First-principles data

Ba3Ta2O7 (I4/mmm) by r2SCAN => electronic density of states near the Fermi level (within about 0.4 eV) 0.242 states/eV per atom
Zr3ZnN (Cmcm), neutral Zr vacancy (15-fold site), 30-atom supercell by PBEsol => electronic density of states near the Fermi level (within about 0.4 eV) 0.675 states/eV per atom
La9In3O2 (P-3m1), Ge atom occupying an In lattice site (site 2 of 2), 1 out of 6 by PBEsol => electronic density of states near the Fermi level (within about 0.4 eV) 1.006 states/eV per atom
PtBiS (P213) by r2SCAN => electronic density of states near the Fermi level (within about 0.4 eV) 0.421 states/eV per atom
RhPt3 (P4/mmm), Pd atom occupying a Pt lattice site (site 1 of 2), doped at 1 in 24, biaxially strained by +2.4% in the (001) plane by HSE06 => electronic density of states near the Fermi level (within about 0.4 eV) 1.177 states/eV per atom
Nb2MoCN2 (P3m1), Pb substituting for Nb (next to 3 C and 3 N), 1 in 8 by r²SCAN+rVV10+SOC => electronic density of states near the Fermi level (within about 0.4 eV) 0.171 states/eV per atom
Sc4InC2S (P-6m2), Zn atom occupying an In lattice site, 1 out of 4 by HSE06 => electronic density of states near the Fermi level (within about 0.4 eV) 0.209 states/eV per atom
Cr3Si-type trimolybdenum silicide, In atom occupying a Mo lattice site, 1 out of 24 by r²SCAN+SOC => electronic density of states near the Fermi level (within about 0.4 eV) 0.489 states/eV per atom
NbPt7 (C2/m), neutral Nb-on-Pt antisite defect (next to 3 Nb and 9 Pt), 32-atom supercell by r²SCAN+D3(BJ)-ATM => electronic density of states near the Fermi level (within about 0.4 eV) 0.679 states/eV per atom
Ti6GeSi2 (P31m), Hf substituting for Ti (11-fold site), 1 in 18 by r²SCAN+rVV10 => electronic density of states near the Fermi level (within about 0.4 eV) 0.615 states/eV per atom
CaRhBi (Pnma) by PBEsol => electronic density of states near the Fermi level (within about 0.4 eV) 0.601 states/eV per atom, Voigt–Reuss–Hill shear modulus 26.49 GPa, VRH-averaged elastic modulus E 71.64 GPa, VRH Poisson's ratio 0.352, longitudinal wave velocity of the polycrystalline aggregate 3.660 km/s, polycrystalline shear wave velocity 1.750 km/s
PtBi2Se (R-3m), neutral Bi vacancy, 28-atom supercell by PBEsol => electronic density of states near the Fermi level (within about 0.4 eV) 0.460 states/eV per atom
Au4Ag4GaSn15 (P1) by r2SCAN => electronic density of states near the Fermi level (within about 0.4 eV) 0.417 states/eV per atom
Sn6CGe5 (P1) by HSE06 => electronic density of states near the Fermi level (within about 0.4 eV) 0.120 states/eV per atom
TiNbCN (P4mm), neutral Nb vacancy (next to 1 C and 5 N), 32-atom supercell by rSCAN => electronic density of states near the Fermi level (within about 0.4 eV) 0.347 states/eV per atom
MnV2Co4Ga (I4mm) by r2SCAN => electronic density of states near the Fermi level (within about 0.4 eV) 0.467 states/eV per atom, spin polarization near the Fermi level 81.28 %, largest single-site spin moment (m_max) 3.357 μB, formation energy referenced to the I4/mmm phases of Mn3Co4Ga and V3Co4Ga -38.15 meV per atom
Sc3ZrO (Pm-3m) by vdW-DF3-opt2 => electronic density of states near the Fermi level (within about 0.4 eV) 1.280 states/eV per atom
RuRhNi2Al4 (P4/mmm), Ag atom occupying a Ru lattice site, 1 out of 4 by optB86b-vdW => electronic density of states near the Fermi level (within about 0.4 eV) 0.454 states/eV per atom
TiNiSb (F-43m), Cu substituting for Ni, 1 in 8 by HSE06 => electronic density of states near the Fermi level (within about 0.4 eV) 0.661 states/eV per atom
ScCoFeGe2 (I-4m2) by HSE06 => electronic density of states near the Fermi level (within about 0.4 eV) 0.331 states/eV per atom
USbBi (P4/nmm) by r2SCAN (remark: doubtful: the cells may be in different spin or electronic states, so their differences needn't come from the stated change) => electronic density of states near the Fermi level (within about 0.4 eV) 0.944 states/eV per atom, spin polarization near the Fermi level 60.23 %, largest single-site spin moment (m_max) 2.147 μB
Sc3Cu4Ge4 (C2/m) by HSE06 => electronic density of states near the Fermi level (within about 0.4 eV) 0.181 states/eV per atom
SrCu2O3 (Cmmm), Co substituting for Cu, 8.33% Co by r2SCAN (remark: doubtful: the cells may be in different spin or electronic states, so their differences needn't come from the stated change) => electronic density of states near the Fermi level (within about 0.4 eV) 0.210 states/eV per atom, spin polarization near the Fermi level 16.57 %, net spin magnetization integrated over the cell 1.617 μB, largest single-site spin moment (m_max) 1.907 μB
Hf3Ta2Ga3 (P63/mcm), Si substituting for Ga, 1 in 12 by AM05 => electronic density of states near the Fermi level (within about 0.4 eV) 0.515 states/eV per atom